Computed values

We ran GGA-PBEsol on MgSr$_{2}$BaP$_{2}$O [I4mm] (remark: doubtful) and found that its harmonic average of the effective mass of holes over crystal directions is 0.443 m0.